First-principles data

r2SCAN meta-GGA predicts that K3Li2AuF9 (C2/m) has a hole mass 22° off the c-axis of 25 m_0 and a hole effective mass along the b axis of 40 m_0.

r²SCAN+U+rVV10 gives monoclinic BiCrO4 (P21/c, No. 14) an effective mass of holes at 17° to the ab-plane normal of 0.95 m_0, a hole effective mass along the b axis of 3.3 m_0 and an effective mass of holes at 17° to the a-axis of 9.1 m_0.

r2SCAN meta-GGA gives monoclinic La2MoN4 (P21/c, No. 14) a valence-band hole effective mass at an angle of 27° to the reciprocal axis a* of 1.0 m_0, a hole effective mass along the b axis of 1.4 m_0 and a hole effective mass m_h* at 6° to the [10−1] axis of 9.6 m_0.

r²SCAN+U predicts that Bi4MnFe3O12 (P1) has a hole effective mass m_h* at 29° to the [1−1−1] axis of 2.9 m_0, a hole effective mass m_h* at 18° to the [1−11] axis of 8.4 m_0 and a hole effective mass m_h* at 19° to the [11−1] axis of 20 m_0.

r²SCAN+U+rVV10 gives rhombohedral CdMn3Cl8 (R-3m, No. 166) a m_h* (ab plane) of 2.5 m_0.

r²SCAN+rVV10 predicts that monoclinic C5H7NO5S (P21/c, No. 14) has a m*_h,a of 11 m_0 and a hole effective mass along the b axis of 14 m_0.

r2SCAN meta-GGA predicts that BaZn2H6 (C2/m) has a hole effective mass along the b axis of 0.45 m_0, a valence-band hole effective mass at an angle of 14° to the reciprocal axis a* of 0.85 m_0 and a hole mass 14° off the c-axis of 2.5 m_0.

r²SCAN+rVV10 gives C4H14F6N8S2Si (P-1) a hole mass 4° off the c-axis of 12 m_0 and an effective mass of holes at 12° to the a-axis of 38 m_0.